the reaction Mo(Cp)* + O* → Mo* + cyclo[CH(O)CHCHCHCH]* on Mo(111)
functional: r2SCAN+rVV10//rev-vdW-DF2
remark: this method puts whole depositions too far uphill
ΔE_r (each adsorbed species calculated separately): 2.05 eV

reaction Ru(CH2CHCHCH2)(PhEt)* + O* → Ru(PhEt)* + CH2CHCHCH2O* on Ru(0001), PhEt: ethylbenzene
functional: optB88-vdW//rev-vdW-DF2
remark: this method puts whole depositions too far uphill
ΔE_r (each adsorbed species calculated separately): 0.03 eV